{"compound": "RhPt3B", "space_group": "Immm", "method": "r²SCAN", "width of hyperbolic range [eV]": 0.00, "mean interband ε2 from 800 to 2500 nm": 52}
{"compound": "Cs2HgF", "space_group": "#12", "method": "r²SCAN+rVV10", "width of hyperbolic range [eV]": 1.03, "mean interband ε2 from 800 to 2500 nm": 3.3}
{"compound": "Y5Ru4Rh", "space_group": "#123", "method": "r²SCAN", "width of hyperbolic range [eV]": 0.00, "mean interband ε2 from 800 to 2500 nm": 15}
{"compound": "Sc3AuGa2", "space_group": "P4/mmm", "method": "r²SCAN", "width of hyperbolic range [eV]": 0.00, "mean interband ε2 from 800 to 2500 nm": 37}
{"compound": "Nb4W3", "space_group": "#8", "method": "r²SCAN", "width of hyperbolic range [eV]": 0.00, "mean interband ε2 from 800 to 2500 nm": 37}
{"compound": "HgTl2Pb2", "space_group": "#139", "method": "r²SCAN", "width of hyperbolic range [eV]": 0.00, "mean interband ε2 from 800 to 2500 nm": 44}
{"compound": "SrMgPt2Ge2", "space_group": "#164", "method": "r²SCAN", "width of hyperbolic range [eV]": 0.82, "mean interband ε2 from 800 to 2500 nm": 18}
{"compound": "La2IrZn2", "space_group": "#12", "method": "r²SCAN", "width of hyperbolic range [eV]": 0.00, "mean interband ε2 from 800 to 2500 nm": 37}